Calculated properties

We ran DFT (r2SCAN) on hexagonal YRh3Ge2 (P6/mmm) and found that its average net Bader charge per Y atom is 1.84 e, its average net Bader charge per Rh atom is -0.71 e and its average net Bader charge per Ge atom is 0.15 e. We ran r²SCAN+rVV10 on triclinic C4H6ON2S2 (P-1) and found that its average net Bader charge per C atom is 0.43 e, its average net Bader charge per H atom is 0.12 e, its average net Bader charge per O atom is -1.15 e, its average net Bader charge per N atom is -0.82 e and its average net Bader charge per S atom is 0.18 e. We ran r²SCAN+rVV10 on triclinic KHg2ScCl8 (P-1) and found that its average net Bader charge per K atom is 0.87 e, its average net Bader charge per Hg atom is 0.94 e, its average net Bader charge per Sc atom is 2.02 e and its average net Bader charge per Cl atom is -0.59 e. We ran DFT (r2SCAN) on tetragonal V2MoRu3 (P4/mmm) and found that its average net Bader charge per V atom is 1.13 e, its average net Bader charge per Mo atom is 0.59 e and its average net Bader charge per Ru atom is -0.95 e.